Task: estimate the r2SCAN meta-GGA result for AuCa3 (021) (Pnma, no. 62).
Answer: surface energy γ 0.59 J m⁻²

Q: What does r2SCAN meta-GGA give for SnMnCoF6 (01-15) (R3, no. 146)?
A: The surface energy γ is 0.37 J m⁻².

Q: What does r2SCAN meta-GGA give for Sn4Tc24Ta (310) (I-43m, no. 217)?
A: The surface energy γ is 2.47 J m⁻².

Task: estimate the r2SCAN meta-GGA result for Au4Pt2Ti12C9 (001) (C2/m, no. 12).
Answer: surface energy γ 0.86 J m⁻²

Task: estimate the r2SCAN meta-GGA result for AlZr3 (001) (I4/mmm, no. 139).
Answer: surface energy γ 1.65 J m⁻²

Task: estimate the r²SCAN+rVV10 result for VCuKRbTe4 (011) (P2/c, no. 13).
Answer: surface energy γ 0.23 J m⁻²

Task: estimate the r2SCAN meta-GGA result for Ta2IrAlO8 (010) (P2, no. 3).
Answer: surface energy γ 1.46 J m⁻²

Q: What does r2SCAN meta-GGA give for VRhO4 (001) (Cmcm, no. 63)?
A: The surface energy γ is 1.31 J m⁻².

Q: What does r2SCAN meta-GGA give for Al2MgCaLi2N4 (100) (Pc, no. 7) (remark: may be polar)?
A: The surface energy γ is 1.51 J m⁻².

Task: estimate the r²SCAN+rVV10 result for the (001) surface of Ba2CuO3 (Immm).
Answer: surface energy γ 0.61 J m⁻²

Q: What does r2SCAN meta-GGA give for Mo3Al3TlO11 (10-12) (P63mc, no. 186) (remark: may be polar)?
A: The surface energy γ is 1.65 J m⁻².

Q: What does r2SCAN meta-GGA give for ZrBaTeO6 (10-12) (P312, no. 149)?
A: The surface energy γ is 0.86 J m⁻².

Task: estimate the r2SCAN meta-GGA result for ordered Ge0.125Si0.875C (11-20) (P63mc, no. 186).
Answer: surface energy γ 2.96 J m⁻²

Task: estimate the r2SCAN meta-GGA result for the (100) surface of Cs3ZnF5 (I4/mcm).
Answer: surface energy γ 0.26 J m⁻²

Task: estimate the r2SCAN meta-GGA result for Co5FeTi2 (100) (P4/mmm, no. 123).
Answer: surface energy γ 2.27 J m⁻²

Task: estimate the r2SCAN meta-GGA result for GaRh2Sc (331) (Fm-3m, no. 225).
Answer: surface energy γ 2.01 J m⁻²